First-principles data

PET-OMAD-S (machine-learned potential) predicts that the (100) surface of CaPd₂SiP (I4mm, tetragonal) (slab thickness = 4.1 Å) has a surface energy of 1.14 J/m2.

mBEEF predicts that the (010) surface of HfTiNiSi3 (Amm2) (3.7 Å film) (remark: doubtful: it includes the strain energy of another functional's geometry) has a surface energy of 1.53 J/m2.

optB88-vdW gives the (112̄0) surface of Pt₃CuAl₆ (P3m1, trigonal) (slab thickness = 4.2 Å) (remark: doubtful: it includes the strain energy of another functional's geometry) a surface energy of 1.44 J/m2.

hybrid DFT (HSE06) gives the (110) surface of Sc₂TiAs₃ (I4/mmm, tetragonal) (slab thickness = 10.6 Å) (remark: doubtful: it includes the strain energy of another functional's geometry) a surface energy of 0.61 J/m2.

hybrid DFT (HSE06) gives the (100) surface of Mg3Ag3Zn2 (Immm) (5.0 Å film) (remark: doubtful: it includes the strain energy of another functional's geometry) a surface energy of 1.02 J/m2.

hybrid DFT (HSE06) predicts that the (112̄0) surface of LaPt₂Ga (P6₃/mmc, hexagonal) (slab thickness = 10.9 Å) (remark: doubtful: it includes the strain energy of another functional's geometry) has a surface energy of 1.21 J/m2.

PET-OMat-S (machine-learned potential) predicts that the (010) surface of MgHg4STe4 (Imm2) (9.1 Å film) has a surface energy of 0.11 J/m2.

r2SCAN+SOC predicts that the (100) surface of PdAg₅ (Cmmm, orthorhombic) (slab thickness = 4.0 Å) (remark: doubtful: it includes the strain energy of another functional's geometry) has a surface energy of 1.15 J/m2.